DFT results

Formula & Case & Theory & Remark & C_Q(¹⁷O) [MHz] \\
\hline
low-density amorphous InGaZnO₄ (5.24 g/cm³) & O atom (bonded to 1 In, 1 Ga and 1 Zn; 3.44 Å from the defect) at an O vacancy holding one H (charge +1; as H on metal; the missing O was bonded to 2 Ga and 2 Zn; nearest metals Ga at 1.8 Å, Ga at 1.9 Å, Zn at 2.6 Å, Zn at 3.3 Å and Zn at 3.6 Å) & LAK on r2SCAN geometries & such values missed their lab check; a learned potential made the glass & 3.85 \\